Simulation summary

When V(Rb)× in RbLiCl₂ (space group Cmcm, No. 63) (48 atoms per supercell) is calculated with r2SCAN+D3(BJ) (remark: doubtful), the net spin magnetisation per cell is 1 μB.
We ran rVV10 on v(Mo)× (site 1 of 2) in Mo₃VSe₈ (space group P6̄m2, No. 187) (36 atoms per supercell) (remark: doubtful) and found that its net spin magnetisation per cell is 2.457 μB.
We ran r2SCAN on Rh(Fe) in L21 Co₂FeSi (site fraction 1/8) (remark: doubtful) and found that its net spin magnetisation per cell is 42.95 μB.
We ran WC on As(S) (site 2 of 3) in Cd₅S₃Te₂ (space group Cm, No. 8) (site fraction 1/9) (remark: doubtful) and found that its net spin magnetisation per cell is 0.232 μB and its largest on-site spin moment is 0.034 μB.
We ran HSE06 on Zr(Cr)× in Zr₂Ti₂CrN₅ (space group R3m, No. 160) (40 atoms per supercell) (remark: doubtful) and found that its net spin magnetisation per cell is 6.78 μB.
We ran PBEsol on a bismuth substitutional on aluminum in A15 AlV3 (1 in 8) (remark: doubtful) and found that its net spin magnetisation per cell is 0.001 μB.
We ran r2SCAN+rVV10 on Ni6V6O19Cl2 (space group P1) (far pair) and found that its net spin magnetisation per cell is 14 μB and its largest on-site spin moment is 1.675 μB.
We ran r2SCAN on Hᵢ× in KAgZrF₆ (space group P312, No. 149) (27 atoms per supercell) and found that its net spin magnetisation per cell is 1 μB and its largest on-site spin moment is 0.169 μB.
We ran PBEsol on V(Mg)× (site 1 of 3) in Mg₃Cd₃S₅Se (space group Pm, No. 6) (24 atoms per supercell) (remark: doubtful) and found that its net spin magnetisation per cell is 0.125 μB and its largest on-site spin moment is 0.029 μB.
When V(Rb)× in rubidium tetracyanoborate (space group I4₁/a, No. 88) (40 atoms per supercell) is calculated with r2SCAN, the net spin magnetisation per cell is 1 μB and the largest on-site spin moment is 0.031 μB.
We ran PBEsol on V(Al)× (site 2 of 6) in YInAl₆N₈ (space group Pm, No. 6) (32 atoms per supercell) and found that its net spin magnetisation per cell is 1.017 μB and its largest on-site spin moment is 0.485 μB.
We ran PBEsol+SOC on V(Sn)× in CaSnN₂ (space group R3̄m, No. 166) (28 atoms per supercell) and found that its net spin magnetisation per cell is 4 μB, its largest on-site spin moment is 0.377 μB and its magnitude of the largest atomic orbital magnetic moment is 0.000 μB.